Q: What does DFT (PBEsol) give for Mg substituting for Na in NaGaH4 [Cmcm] (1 in 6) (remark: doubtful)?
A: The mean dopant–neighbour distance over the 8 closest atoms is 2.309 angstrom and the change in cell volume per atom is -1.962 %.

Task: estimate the DFT (PBE) result for substitutional lead on the sodium site (Pb_Na) in cubic NaPd₃O₄ [Pm3̄n] (1 out of 4) (remark: doubtful).
Answer: mean dopant–neighbour distance over the 8 closest atoms 2.461 angstrom

Q: What does DFT (PBEsol) give for substitutional aluminum on the lead site (Al_Pb) in rhombohedral CaPbF₄ [R3̄m] (-1% biaxial strain in the (0001) plane (cubic {111}), 1 in 4 substituted)?
A: The mean dopant–neighbour distance over the 8 closest atoms is 2.198 angstrom and the change in cell volume per atom is -0.120 %.

Task: estimate the DFT (PBE) result for substitutional oxygen on the chlorine site (O_Cl) in tetragonal Pb₂F₂ClBr [P4mm] (1 out of 4).
Answer: mean dopant–neighbour distance over the 8 closest atoms 2.907 angstrom and change in cell volume per atom 2.130 %